Computed values

compound & system & functional & remark & intensity-weighted band center in the harmonic approximation [1/cm] & band position with Morse anharmonic correction [1/cm] & harmonic vibrational frequency upon H-to-D isotopic substitution [1/cm] \\
\hline
α-cristobalite SiO2(101) with 4.9 single silanols per nm² & band of the antisymmetric C-H stretch of CH2 bonded to two C (2 modes per cell) at the reacting site after the step O-H* + Ir(MeCp)(chd) → O-Ir(chd)* + MeCpH (chd = 1,3-cyclohexadiene), 1.6 nm² cell & r2SCAN+rVV10 & such values missed their lab check in r2SCAN+rVV10; the product may have lower forms & 3071 & 2940 & 2271 \\